First-principles data

1. (0001)-oriented rhombohedral GaS surface [R-3m, rhombohedral]: r²SCAN+rVV10 surface energy 0.1 J/m²
2. monoclinic Bi24Sb7Te48Ti [Cm, monoclinic]: r²SCAN+rVV10 crystal density 7.02 g/cm^3, energy relative to competing phases 58 meV atom⁻¹, cohesive energy per atom 2.77 eV per atom